Computed values

HSE06-D3(BJ)//r²SCAN+rVV10 predicts that the reaction Si (adatom) + Ga (top layer) → Si (top layer) + Ga (adatom) (an adatom's exchange into the top layer) on clean GaAs(110) (1.35 nm² cell) (remark: not checked against measurements) has a reaction energy of -0.85 eV and a reaction energy to the product at the most stable site found of -0.82 eV.